TlBaUBr6 (P-31c) by r2SCAN+U -> μ_0M_s 0.092 T
Rb4KHg3F12 (Im-3m) by DFT (r2SCAN) -> μ_0M_s 0.030 T, spin polarization P at the Fermi energy -99 %
LaY2Ir (Pnma) by DFT (r2SCAN) -> μ_0M_s 0.035 T, spin polarization P at the Fermi energy 13 %
Na3YTi2Te6 (C2/m) by r2SCAN+rVV10 -> μ_0M_s 0.069 T, spin polarization P at the Fermi energy 100 %
MgInNpBr6 (P-31c) by r2SCAN+U -> μ_0M_s 0.14 T
MnPt9Al2 (P4/mmm) by DFT (r2SCAN) -> μ_0M_s 0.30 T, spin polarization P at the Fermi energy 17 %
BaEu2ZnO5 (Pnma) by DFT (r2SCAN) -> μ_0M_s 1.07 T
Ni2Pt6Al (P42/mnm) by DFT (r2SCAN) -> μ_0M_s 0.22 T, spin polarization P at the Fermi energy -29 %
Ni3Cu2Al (P-3m1) by DFT (r2SCAN) -> μ_0M_s 0.097 T, spin polarization P at the Fermi energy -52 %
RbCaNpCl6 (P-31c) by r2SCAN+rVV10 -> μ_0M_s 0.16 T
Sr3Co2TiO9 (C2) by r2SCAN+U -> μ_0M_s 0.41 T, spin polarization P at the Fermi energy -19 %
Ni4PdPt (C2/m) by DFT (r2SCAN) -> μ_0M_s 0.62 T, spin polarization P at the Fermi energy -77 %
SrCuCrS3 (Cmcm) by DFT (r2SCAN) -> μ_0M_s 0.31 T
V12Co (R-3m) by DFT (r2SCAN) -> μ_0M_s 0.032 T, spin polarization P at the Fermi energy 35 %
RbPb2PuBr8 (P2/m) by r2SCAN+rVV10 -> μ_0M_s 0.13 T
La5In2Sn (I4/mcm) by DFT (r2SCAN) -> μ_0M_s 0.013 T, spin polarization P at the Fermi energy 6 %
Ba3Np2VO9 (Cc) by r2SCAN+U -> μ_0M_s 0.050 T
Y4MgPd (F-43m) by DFT (r2SCAN) -> μ_0M_s 0.042 T, spin polarization P at the Fermi energy -20 %
Cu2CoTi3(PO4)6 (P1) by r2SCAN+U -> μ_0M_s 0.13 T, spin polarization P at the Fermi energy -100 %
La3GeBi (Cmcm) by r2SCAN+rVV10 -> μ_0M_s 0.072 T, spin polarization P at the Fermi energy -1 %
Mn3Zr3S8 (R-3m) by DFT (r2SCAN) -> μ_0M_s 0.15 T, spin polarization P at the Fermi energy -12 %
Th2PuO6 (P-3m1) by r2SCAN+U -> μ_0M_s 0.37 T
LaCrMnC2 (I-4m2) by DFT (r2SCAN) -> μ_0M_s 0.21 T, spin polarization P at the Fermi energy 12 %
CoNi6Ga (P4/mmm) by DFT (r2SCAN) -> μ_0M_s 0.73 T, spin polarization P at the Fermi energy -64 %